Computed values

rev-vdW-DF2 gives the loss of one F atom from adsorbed SiHF3 to the Co/Si-terminated CoSi2(110) surface, leaving SiHF2* and F* (remark: it probably has a faster way to split) a breaking Si-F bond distance at the TS of 1.74 Å, a ν_imag of the transition state (magnitude, slab frozen) of 73 1/cm, a net Bader charge on the adsorbate in the activated complex of -0.46 e and a ΔZPE‡ (forward) of -0.04 eV. rev-vdW-DF2 gives SiF3N(CH3)2(a) → SiF2N(CH3)2(a) + F(a) on the Si-terminated (110) face of Mo5Si3 a breaking Si-F bond distance at the TS of 1.70 Å, a ν_imag of the transition state (magnitude, slab frozen) of 84 1/cm, a net Bader charge on the adsorbate in the activated complex of -0.34 e and a ΔZPE‡ (forward) of 0.00 eV.